* Sn3BaO4 (P-62c): AK13 hole effective mass m_h* harmonically averaged over directions 1.007 mₑ
* Al2In4As3P3 (P3m1): HLE17 hole effective mass m_h* harmonically averaged over directions 0.246 mₑ
* ZnGePAs (Cc): GLLB-SC hole effective mass m_h* harmonically averaged over directions 0.165 mₑ
* Sn2TiC3 (P6_3mc): GLLB-SC hole effective mass m_h* harmonically averaged over directions 0.515 mₑ